With rev-vdW-DF2, we obtain for K₂ThBr₆ in No. 162 an average volume per atom of 39.5 A^3/atom.